DFT results

orthorhombic GaAsSe (space group Pbam, no. 55) / HSE06 with spin-orbit coupling / E$_{g}$,dir − E$_{g}$ (HSE06+SOC): 0.09 eV / SOC-induced band gap narrowing (HSE06): 0.01 eV
rhombohedral MgHf(SO$_{4}$)$_{3}$ (space group R3c, no. 161), (11-20) surface / r²SCAN / ionization potential: 7.85 eV
rhombohedral Y$_{2}$PdZn$_{16}$ (space group R3m, no. 160) / r²SCAN / net magnetic moment μ: 0.00 μB per atom
trigonal Sc$_{2}$In$_{4}$O$_{9}$ (space group P-3c1, no. 165) / r2SCAN+rVV10 / density: 6.23 g/cm³ / energy above the lowest-energy combination of other phases: 37 meV/atom / cohesion energy: 5.52 eV per atom
tetragonal Mg$_{3}$Rh$_{3}$Ga (space group I4mm, no. 107) / r²SCAN / atomic volume: 15.2 Å³ per atom
tetragonal TiIrPt$_{2}$ (space group P4/mmm, no. 123) / r²SCAN / bulk modulus B$_{0}$: 282 GPa
monoclinic Ti$_{6}$C$_{3}$N$_{2}$H (space group C2/m, no. 12), (100) surface / BEEF-vdW, on RPBE's structures / ΔE$_{ads}$ of H* (DFT, BEEF-vdW): -0.57 eV
monoclinic Cu$_{7}$Au$_{3}$ (space group C2/m, no. 12), (310) surface / r²SCAN / E$_{surf}$: 1.40 J m⁻²
rhombohedral Rb$_{2}$TiW$_{3}$O$_{12}$ (space group R-3m, no. 166) / HSE06 / theoretical band gap: 3.86 eV
tetragonal BaMnPF (space group P4/nmm, no. 129) / r2SCAN+rVV10 / G: 37 GPa / Young's modulus: 92 GPa
Cu2ZnSiTe2Se2 (space group C2) / r²SCAN / density: 5.52 g/cm³ / energy above the lowest-energy combination of other phases: 43 meV/atom
TaNiAs (space group Pnma) / r²SCAN / bulk modulus B$_{0}$: 208 GPa